a-InGaZnO₄ model prepared by cooling at 3 K/ps, Ga atom (bonded to 5 O; 3.71 Å from the defect) at interstitial H (charge -1; as H on metal; nearest metals Zn at 1.6 Å, In at 1.8 Å, In at 3.4 Å, In at 3.4 Å and Zn at 3.4 Å); r²SCAN (remark: such values missed their lab check; a learned potential made the glass; usually not the lowest form at this charge; includes a lasting rearrangement of the glass); quadrupole coupling C_Q of ⁷¹Ga -16.7 MHz; field-gradient asymmetry η 0.73
Pd + Ta system (two neutral atoms in free space), lowest electronic state found, relative to the separate atoms; scalar-relativistic CCSD(T) (remark: not checked against measurements); interaction energy (0.4 Å apart) 7576.1 eV; interaction energy (0.45 Å apart) 5243.8 eV; interaction energy (0.5 Å apart) 3687.4 eV; interaction energy (0.6 Å apart) 1970.3 eV; interaction energy (0.7 Å apart) 1121.1 eV; interaction energy (0.8 Å apart) 650.4 eV
clean wurtzite ZnO(101̄0) surface, reaction Zn* + 2 HCl(g) + 2 PMe3(g) → Zn vacancy holding 2 H + ZnCl2(PMe3)2(g) at a top Zn atom (originally bonded to 3 O), 1.34 nm² cell; rev-vdW-DF2//r2SCAN+rVV10 (remark: not checked against measurements); overall reaction energy per atom removed -3.13 eV
monoclinic P21/c Hf₀.₅Zr₀.₅O₂ doped with 6.25% Ge on the cation sites, clamped to the polar phase's (001) plane at -3% biaxial strain, in its own lowest orientation, one quasi-random Hf15Zr15Ge2O64 cell; r2SCAN+rVV10; effective coordination number of O 3.2; mean bond length of O 2.090 Å
amorphous indium-zinc oxide (1:3 In:Zn), In atom (neighbours O at 2.11, 2.11, 2.13, 2.13 and 2.18 Å; nearest metal Zn at 3.00 Å; 3.53 Å from the defect) at interstitial H (charge 0; as H on metal; nearest metals Zn at 1.7 Å, Zn at 2.1 Å, Zn at 2.5 Å, Zn at 2.8 Å and Zn at 3.1 Å); HSE06 on r2SCAN geometries (remark: a learned potential made the glass; the structure isn't a minimum in HSE06; this method's Ga and In couplings were 30 to 70% too small in two measured radicals; the isotropic part lacks core polarization; this form is never the stable one in HSE06); isotropic ¹¹⁵In hyperfine coupling -19.9 MHz; principal ¹¹⁵In hyperfine value (smallest in size) -19.4 MHz; principal ¹¹⁵In hyperfine value (middle in size) -19.8 MHz; principal ¹¹⁵In hyperfine value (largest in size) -20.5 MHz
ordered Hf₀.₅Zr₀.₅O₂ (Pc), substitutional Cu impurity at the Hf site (Cu_Hf), net spin 2 μB at charge -1 and 1 μB at charge -2; HSE06 + one-dimensional multiphonon theory (remark: the host also self-traps holes; near or past the s-wave limit, so it only shows fast capture; such values missed their lab check badly, and real capture can be far faster); direct multiphonon capture cross-section at 300 K (hole capture at charge -2) 3.4e-14 cm²; direct multiphonon capture cross-section at 150 K (hole capture at charge -2) 4.8e-14 cm²; direct multiphonon capture cross-section at 450 K (hole capture at charge -2) 3.1e-14 cm²; direct multiphonon capture coefficient at 300 K (hole capture at charge -2) 2.5e-07 cm³/s; activation energy of the capture cross-section near 300 K (hole capture at charge -2) -0.01 eV
amorphous In-Ga-Zn oxide (In:Ga:Zn = 1:4:1), O atom (neighbours Ga at 1.81 Å (which has 4 O), Ga at 1.85 Å (4 O), Zn at 1.99 Å (5 O)), defect-free, quenched sample 1; LAK ΔSCF on r2SCAN geometries (remark: not checked against measurements; a learned potential made the glass); core-level O 1s binding-energy shift (relative to its element's mean in the defect-free film) 0.51 eV
P_Ru substitutional defect at the coincidence-site interface of RuAl(110) and Ta-terminated WC-structured TaN(0001), most stable site, one solute atom per 1.51 nm², matched at 6:10 surface cells, rotated by 24.7°, TaN strained by 1.6% and -0.5%; r²SCAN (remark: an idealized interface, with no sites tried inside the TaN; a lower, rearranged form isn't counted); shortest P-Ru distance from the solute 2.30 Å; shortest P-Al distance from the solute 2.36 Å; shortest P-Ta distance from the solute 2.36 Å; Bader charge of the P solute -1.56 e; Voronoi volume of the P solute 14.7 Å³
VSi2 (P6222), H migration by the interstitial mechanism; RPBE on rescaled r2SCAN geometries (remark: not checked against measurements); migration barrier for diffusion in three dimensions (without zero-point energy) 0.49 eV; migration barrier for diffusion in three dimensions (with zero-point energy from r2SCAN) 0.48 eV
amorphous Si2N2O, one H2O molecule, at one cell's bottleneck, in a ring of 7 Si, 5 N and 2 O atoms, centred 1.79 Å from the nearest atom of the undisturbed glass, closest contact H to O 1.42 Å; transition-state theory on r2SCAN+rVV10 (remark: not checked against measurements; a learned potential made the glass; for the intact gas, which may also react with the glass; uncertain by an order of magnitude or more; a real film may be far more permeable); log10 of the permeability in mol/(m s Pa) (that cell's, dilute gas, 200 °C) -46.1; log10 of the permeability in mol/(m s Pa) (that cell's, dilute gas, 400 °C) -37.3; log10 of the permeability in mol/(m s Pa) (that cell's, dilute gas, 900 °C) -28.3
AlMe3 adsorbed on hydroxylated bixbyite Y2O3(111), with 3.1 bridging OH per nm², coverage 0.52 per nm², intact; ωB97M-V//r2SCAN+rVV10 (remark: not checked against measurements); adsorption energy (against half a free Al2Me6 molecule) -2.31 eV
zinc-blende GaAs (F-43m), N on As's site next to interstitial H, charge +1, C3v symmetry, local vibrational mode: the highest of 4, mainly a stretch of N-H; r²SCAN; share of the mode's kinetic energy (on the defect's H) 0.94; share of the mode's kinetic energy (on the defect's N) 0.07; angle of the motion from a ⟨111⟩ direction (for the defect's H) 0 degrees
rutile TiO₂ supercell (8 formula units) with 1 Sn substituting for Ti, (001) film at -2% biaxial strain, space group Immm, the ideal rutile cell's axes a ≤ b; LDA (remark: the same calculation in PBEsol on the r2SCAN+rVV10 structure missed its lab check; functionals give different space groups); optical permittivity along a 7.06; optical permittivity along b 7.06; optical permittivity along c 8.05
BF3 adsorbed on Ir(111), with a quarter layer of O in fcc hollows (2×2), coverage 0.98 per nm², intact; r2SCAN+rVV10 (remark: a bond of the surface opens); deformation energy of the surface 0.86 eV; deformation energy of the adsorbate 2.04 eV; interaction energy of the deformed adsorbate and surface -3.41 eV; nonlocal dispersion term of the adsorption energy -0.27 eV; zero-point energy change on adsorption 0.02 eV; highest harmonic wavenumber of the adsorbate 1289 cm-1
zinc-blende AlAs (F-43m), interstitial Fe, neutral, 2 unpaired electrons, 1e20 defects/cm³; r2SCAN + T-matrix and Boltzmann transport (remark: this method missed its lab check; leaves out scattering by the defect's spin or reorientation); lattice thermal conductivity at 200 K 70.3 W/(m K); lattice thermal conductivity at 400 K 39.8 W/(m K); lattice thermal conductivity at 600 K 27.7 W/(m K)
RuAl (Pm-3m), free-standing 0.82 nm diameter [100] nanowire, 12 atoms per repeat, as Al6Ru6; r²SCAN (remark: magnetic here, unlike the bulk, perhaps spuriously); mean change in bond length on relaxing from the ideal cut -1.3 %; largest distance between nuclei across the wire 7.2 Å
an intermediate of the gas-phase ligand exchange Pt(CH3)3Cp + AlH3 → PtH(CH3)3 + AlH2Cp, singlet, with both the old and the new bonds; r2SCAN-D4//ωB97X-D3(BJ) (remark: not checked against measurements); enthalpy at 298 K relative to the separated reactants -146.8 kJ/mol
single Ag atom on a pristine 2D InSe sheet, one monolayer thick and freestanding, at the transition state for passing through; r2SCAN+rVV10; distance from the sheet's mid-plane 1.49 Å; Bader charge of Ag 0.04 e; Hirshfeld moment of Ag 0.11 μB; net spin moment 1 μB; shortest Ag-In distance 2.63 Å; shortest Ag-Se distance 2.70 Å
amorphous phase of Al₂O₃, reaction Al-O + H2 → Al-H + H-O of one molecule with one Al-O bond, at one 1.79 Å bond picked as typical, with the attacked Al bonded to 5 O, and the leaving O to 3 Al at angles of 121° and 129° to the bond; r2SCAN on r2SCAN+rVV10 geometries (remark: barely checked against measurements; a learned potential made the glass; probably about 0.2 eV too low, to judge by coupled cluster on molecules; the search is unsure in glasses with a metal; includes the molecule's move from another atom, where it may react more easily; the attacked bond doesn't fully break; a higher saddle may lie on the way); activation barrier (from the molecule's lowest state beside the bond) 1.65 eV
substitutional Ta on the W site with an adjacent H adatom in freestanding single-layer 2H-WS₂; rev-vdW-DF2 (remark: the same atoms are lower as another defect; such values missed their lab check); transition level above valence band (0/-1) 1.98 eV; transition level below conduction band (0/-1) -0.12 eV; transition level relative to the vacuum level (0/-1) -3.95 eV
Cu_2 cluster on the clean MgO(100) surface, unreacted with the surface; rev-vdW-DF2 (remark: the same calculation in r2SCAN+rVV10 missed its lab check); energy of the heaped or upright form less the flat-lying form -0.32 eV
clean (0001) surface of ruthenium, reaction Mo(PhEt)2 → C16H19Mo* + H* (by C-H scission; Mo(PhEt)2 = bis(ethylbenzene)molybdenum), 1.01 nm² cell; rev-vdW-DF2//r2SCAN+rVV10 (remark: r2SCAN+rVV10 missed its lab check on barriers; crowded by its periodic images; the adsorbed molecule has a nearly broken bond); activation barrier (from the adsorbed state) 0.29 eV
Mo + W system (two neutral atoms in free space), lowest electronic state found, relative to the separate atoms; scalar-relativistic PBE0 (remark: not checked against measurements); interaction energy (0.8 Å apart) 617.0 eV; interaction energy (0.9 Å apart) 363.0 eV; interaction energy (1 Å apart) 214.6 eV
an interstitial O2 molecule in amorphous Ga-Zn oxide (Ga:Zn = 1:2), at a site beside a void where it rests at charge 0 as a triplet O2 molecule, with O bonded to no metal, and O bonded to no metal, Fermi level at the conduction band minimum, against O2 gas; HISS (remark: a learned potential made the glass; not checked against measurements, and a related check on crystals missed; without dispersion; one site in one model; includes a lasting rearrangement of the glass); formation energy (charge -1) 0.10 eV